According to DD-r2SCAN, a vacancy of Be in wurtzite BeO (P63mc) (net spin 1 μB at charge -1 and 0 μB at charge -2) has a transition level above valence band (-1/-2) of 3.58 eV and a transition level below conduction band (-1/-2) of 8.14 eV.

At the DD-RSH-CAM level, Y-site Ba (Ba(Y)) in YAl3N4 (Cm, No. 8) (chemically ordered alloy) (remark: this method missed its lab check) shows a transition level above valence band (+1/0) of 1.47 eV, a transition level below conduction band (+1/0) of 2.79 eV, a transition level above valence band (0/-1) of 1.91 eV and a transition level below conduction band (0/-1) of 2.35 eV.

According to DD-r2SCAN, In-site W paired with a Ga monovacancy (W(In)–V(Ga)) in InGaZnO4 (P2/m, No. 10) (ordered cation arrangement, at the In site with 6 O nearest neighbours, mean distance 2.19 Å, net magnetization 1 μB in charge state +1 and 0 μB in charge state 0, metastable structure in charge state +1) (remark: the same atoms are lower as another defect) has a transition level above valence band (+1/0) of 1.55 eV and a transition level below conduction band (+1/0) of 2.53 eV.

According to r2SCAN+rVV10, interstitial Fe inside the layer in free-standing monolayer InSe (remark: the carrier is lower when delocalised; the same atoms are lower as another defect; its charges may be different centres; such values missed their lab check) has a transition level above valence band (0/-1) of 2.66 eV, a transition level below conduction band (0/-1) of -0.58 eV and a transition level relative to the vacuum level (0/-1) of -3.61 eV.

At the HSE06 level, Ga on Si's site next to a vacancy of Si in 4H-SiC (P63mc) (on the hexagonal site of Si and the quasi-cubic site of Si, net spin 3 μB at charge -2 and 2 μB at charge -3) (remark: the spin is unsure; the pair isn't bound at some charges) shows a transition level above valence band (-2/-3) of 2.66 eV and a transition level below conduction band (-2/-3) of 0.48 eV.

At the r2SCAN level, As on B's site next to a vacancy of B in cubic BAs (F-43m) (in its lowest form at each charge) (remark: the spin is unsure; not checked against measurements) shows a transition level above valence band (+1/0) of 0.05 eV, a pressure coefficient of the transition level's height above the valence band (+1/0) of -8 meV/GPa and a pressure coefficient of the transition level's depth below the conduction band (+1/0) of 1 meV/GPa.

According to dielectric-dependent range-separated hybrid r2SCAN, S-site Si in free-standing GaS single layer (remark: the defect holds the carrier little better than the perfect sheet does; such values missed their lab check) has a transition level above valence band (+2/+1) of 0.10 eV, a transition level below conduction band (+2/+1) of 4.20 eV and a transition level relative to the vacuum level (+2/+1) of -7.24 eV.

According to DD-RSH-CAM, Al-site Pd (Pd(Al)) in Al7BN8 (Cm, No. 8) (ordered alloy, Wyckoff position 4b, coordinated by 4 N at an average distance of 1.90 Å) (remark: less sure for a partly filled d or f shell) has a transition level above valence band (0/-1) of 2.59 eV, a transition level below conduction band (0/-1) of 3.31 eV, a transition level above valence band (-1/-2) of 3.62 eV, a transition level below conduction band (-1/-2) of 2.27 eV, a transition level above valence band (-2/-3) of 4.31 eV and a transition level below conduction band (-2/-3) of 1.59 eV.

At the HSE06 + a hydrogenic model with r2SCAN's band mass level, Te-site N (N(Te)) in CdTe (remark: spin-orbit coupling matters here, and is left out; not checked against measurements) shows a transition level above valence band (0/-1) of 0.07 eV and a transition level below conduction band (0/-1) of 1.50 eV. When CdTe (F-43m) is measured, the defect level above the valence band is 57 meV, or 0.057 eV (for N, acceptor, Te site, hole concentration 2.75e17 cm-3, C-V and photoluminescence) and the defect level above the valence band is 56 meV (for N, acceptor, Te site, photoluminescence).

At the HSE06 level, Si-site B paired with Cu at an interstitial site (B(Si)–Cu(i)) in alpha-quartz SiO2 (μ_tot(q = -1) = 1 μB, μ_tot(q = -2) = 0 μB, q = -2 in a metastable atomic configuration) (remark: one charge is never the lowest (negative U)) shows a transition level above valence band (-1/-2) of 6.52 eV and a transition level below conduction band (-1/-2) of 1.31 eV.

At the HSE06 level, Li at an interstitial site (Li(i)) in YAG (Y3Al5O12) (Ia-3d, No. 230) (remark: a lower state may be missing; the host's gap may be too narrow; this method missed its lab check) shows a transition level above valence band (+1/0) of 6.04 eV and a transition level below conduction band (+1/0) of 0.25 eV.

According to HISS, a Sr monovacancy (V(Sr)) in tetragonal SrTiO3 (I4/mcm, No. 140) (total spin moment of 1 μB in the -1 charge state and 0 μB in the -2 charge state) (remark: one charge is never the lowest (negative U); depends on the cell's size; the host itself traps this carrier about as well; may include a distortion of the host itself; this method missed its lab check) has a transition level above valence band (-1/-2) of 0.78 eV and a transition level below conduction band (-1/-2) of 3.28 eV.